Computed values

According to HSE06, LiLa2CuO2S2 in P-4m2 (-0.8% biaxial strain in the (100) plane) has a calculated minimum direct band gap of 3.326 eV.
At the r2SCAN level, Cd2SnO4 in Pbam (remark: without LO-TO splitting) shows a top zone-centre optical mode of 611 cm^-1.
According to PET-OMat-S (machine-learned potential), ordered Ga0.6In0.4Bi in I-4m2 has a softest optical mode frequency at q = 0 (negative if unstable) of 17.13 cm^-1.
At the PBEsol+D3(BJ) level, NaIn3P2Se2 in P-4m2 shows an E_form of -0.43 eV per atom.